Computed values

When rhombohedral AuAg$_3$TeSe (space group R3, #146) is calculated with DFT-PBEsol, the E$_{form}$ is -0.01 eV atom⁻¹.

We ran hybrid DFT (HSE06) on triclinic Nb$_5$TaNa$_2$O$_{16}$ (space group P1, #1) and found that its computed electronic band gap is 4.41 eV.

When GeSi11C2 (space group R3m) is calculated with DFT (r2SCAN), the V/N is 17.4 A^3/atom.

When tetragonal AlGaCu$_2$Te$_4$ (space group I-4, #82) is calculated with DFT (r2SCAN) (remark: doubtful), the static k value is 11.8.